DFT results

ZnTe in F-43m by GW (G₀W₀@PBEsol) -> theoretical bandgap energy 1.9 eV [measured: band gap = 2.3 eV (300 K)]
NaCd in Pmmn, uniaxial strain ∥ [100]: -2.4% by WC -> theoretical bandgap energy 0.0 eV
3C-SiC in F-43m by HSE06@PBE -> theoretical bandgap energy 2.3 eV [measured: band gap = 2.3 eV (β, sphalerite, 298 K)]
Sn2PtS4Se2 in P-3m1 by HSE06@PBE -> theoretical bandgap energy 1.0 eV
Mg3Sb2P4 in P-43m, +3.6% biaxial strain in the (001) plane by r2SCAN -> theoretical bandgap energy 0.0 eV
HgSiNP in P3m1, uniaxial strain ∥ [11-20]: -1.5% by rSCAN -> theoretical bandgap energy 0.3 eV
Hf2ZrTiO8 in I-42m, +2% uniaxial strain along [110], other dimensions held by PBEsol -> theoretical bandgap energy 3.3 eV
HfZr2S5Se in P3m1 by HSE06 -> theoretical bandgap energy 1.0 eV